## SiO$_{2}$ on (001) silicon (model 4), Si dangling bond (backed by three Si, a model of the Pb1 centre) (charge 0; spin moment 1 μB; 0.8 Å into the Si from the interface; nearest its centre are Si at 0.0 Å, Si at 2.4 Å and Si at 2.4 Å) in a stack
PBEsol on HSE06 geometries results
remark: atoms' shifts narrowly missed their lab check; one small model of the interface
initial-state Si 2p XPS shift produced by the defect at a single atomic site 0.0 Å from its center: 0.28 eV
defect-induced Si 2p BE shift without final-state effects (one atom 2.4 Å from the defect center, lower signed value of the 2 site types there): 0.01 eV
mean initial-state Si 2p core-electron binding energy shift (ΔCEBE) induced by the defect on 2 atoms lying 2.4 Å from its centre, the higher in value of 2 classes at that radius: 0.09 eV
mean initial-state O 1s core-level shift (CLS) in binding energy due to the defect for 2 atoms at 3.3 Å from its centre: 0.02 eV
initial-state O 1s XPS shift produced by the defect at a single atomic site 3.4 Å from its center: 0.05 eV
initial-state Si 2p XPS shift produced by the defect at a single atomic site 3.6 Å from its center: 0.06 eV